## IrCo2NiGa4 (space group R-3m), (11-20) surface, 6.2 Å film
HISS results
density of electronic states g(E) within roughly 0.2 eV on either side of the Fermi level: 0.249 states/eV per atom
spin polarisation near the Fermi level: 9.70 %
highest spin magnetic moment among all atomic sites: 1.874 Bohr magnetons

## Zr3Rh2PdAl3 (space group P-62m)
rev-vdW-DF2 results
density of electronic states g(E) within roughly 0.2 eV on either side of the Fermi level: 0.487 states/eV per atom

## Ti2Zr3Mg(110) (space group P4/mmm), t_film = 4.3 Å
DFT (LDA) results
density of electronic states g(E) within roughly 0.2 eV on either side of the Fermi level: 1.190 states/eV per atom

## Mn2La2CGe2 (space group C2/m)
HISS results
density of electronic states g(E) within roughly 0.2 eV on either side of the Fermi level: 0.316 states/eV per atom

## ordered Sr2.5Ca0.5Zn2 (space group P4/mmm)
r2SCAN+D3(BJ)-ATM results
density of electronic states g(E) within roughly 0.2 eV on either side of the Fermi level: 0.786 states/eV per atom

## U2SbAsSe2 (space group P21/m), (010) surface, 8.0 Å film
PBEsol+SOC results
density of electronic states g(E) within roughly 0.2 eV on either side of the Fermi level: 1.861 states/eV per atom

## Ti2Hf2C3N(11-20) (space group R-3m), t_film = 6.3 Å
DFT-r2SCAN results
density of electronic states g(E) within roughly 0.2 eV on either side of the Fermi level: 0.402 states/eV per atom

## Ti2InN (space group R3m), (11-20) surface, 9.1 Å film
DFT-r2SCAN results
density of electronic states g(E) within roughly 0.2 eV on either side of the Fermi level: 0.573 states/eV per atom

## Ag4ZnIn2 (space group C2/m), (100) surface, 17.4 Å film
BEEF-vdW results
density of electronic states g(E) within roughly 0.2 eV on either side of the Fermi level: 0.333 states/eV per atom

## LaSi, film, in (001) orientation,, ~12 Å thick
DFT-r2SCAN results
density of electronic states g(E) within roughly 0.2 eV on either side of the Fermi level: 0.805 states/eV per atom

## Cu3Ag7(110) (space group P4/mmm), t_film = 6.0 Å
DFT-HSE06 results
remark: doubtful
density of electronic states g(E) within roughly 0.2 eV on either side of the Fermi level: 0.204 states/eV per atom

## Ti2VMoC4 (space group R3m), (11-20) surface, 4.5 Å film
r2SCAN+SOC results
density of electronic states g(E) within roughly 0.2 eV on either side of the Fermi level: 0.447 states/eV per atom